First-principles data

Crystal & Space group & System & Functional & Remark & Result & expt. \\
\hline
titanium carbide & - & (001) surface slab, about 9 Å thick & PBE & - & lattice constant a 3.063 Å; mean distance to the nearest neighbour 2.123 Å; height between the outermost atoms 6.571 Å & - \\
tetragonal zirconium titanate & I-4m2 & (100) facet, 7.8 Å film & PBEsol & - & mean distance to the nearest neighbour 1.907 Å; distance between the film's outermost nuclei 6.633 Å; shortest distance between two atoms 1.766 Å & - \\
cinnabar-type mercury selenide & P3_121 & (10-10) facet, 13.5 Å film & HSE06@PBE & - & calculated smallest direct gap 1.786 eV & bulk HgSe (F-43m): band gap 0.0 eV (zero-gap material) \\
Zr2TiPdSi4 & Pm & - & r2SCAN & - & lattice constant a 5.298 Å; lattice constant b 3.734 Å; lattice constant c 6.597 Å; β of the conventional cell 95.83 ° & - \\
half-Heusler ScNiSb & - & (110) facet, 10.7 Å film & SevenNet-l3i5 (machine-learned potential) & - & surface energy 1.24 J/m2 & - \\
MgZnSe2 & P4/mmm & (110) surface, 8.2 Å film & PBE & - & surface energy 0.26 J/m2 & - \\
tetragonal RhAuPb4 & I422 & - & r2SCAN & - & density of states within about 0.4 eV of the Fermi level 0.473 states/eV per atom & - \\
Zr2TiNbN4 & C2/m & (010) surface, 6.3 Å film & PBE & - & work function 3.07 eV & - \\
trigonal Cd2SeTe & P3m1 & (11-20) facet, 8.9 Å film & HSE06@PBE & - & calculated band gap 2.24 eV & - \\
anatase hafnium oxide & - & (100) facet, 8.0 Å film & PBEsol & - & surface energy 1.13 J/m2 & - \\
Mo2SSe2Te & P21/m & sheet, 1 layer & r2SCAN+D3(BJ) & - & mean distance to the nearest neighbour 2.494 Å; height between the outermost atoms 3.589 Å; lattice constant a 3.327 Å; lattice constant b 5.735 Å & - \\
monoclinic MgPbC2N4 & C2/m & V_C^{0} defect, 32-atom cell, from the pure elements & PBE & - & defect formation energy 2.27 eV & - \\
tetragonal rhodium dioxide & P4_2/mnm & (100) facet, 6.7 Å film & PBE & doubtful: it includes the strain energy of another functional's geometry & surface energy 1.44 J/m2 & - \\
L12 AuCu3 & Pm-3m & - & LDA & - & density of states within about 0.2 eV of the Fermi level 0.265 states/eV per atom & - \\
vacancy-ordered double perovskite cesium hexachlorostannate & - & - & PBEsol & doubtful: it includes the strain energy of another functional's geometry & energy of formation -1.60 eV/atom & - \\
tetragonal lithium nitride hydride & I4_1/a & (110) facet, 6.8 Å film & PBEsol & - & ionization energy 3.40 eV & - \\